{"formula": "bare In0.5Ga0.5As(110)", "case": "F atom (bonded to Ga of the surface) of reacted ClF3 (split into Cl (on As and In), F (on Ga), F (on In) and F (on Ga and In)), coverage 0.69 per nm²", "xc": "r2SCAN ΔSCF on r2SCAN+rVV10 geometries", "remark": "not checked against measurements; the alloy is an ordered stand-in; other products may be lower", "E_B(F 1s) minus mean E_B of the 3 F bonded to Cl in gaseous ClF3 [eV]": -4.74, "initial-state F 1s core-level shift vs. F bonded to Cl in gas-phase ClF3, averaged over 3 such atoms [eV]": -3.01, "fluorine 1s shift, final-state (screening) part, relative to F bonded to Cl in gaseous ClF3, averaged over 3 such atoms [eV]": -1.73}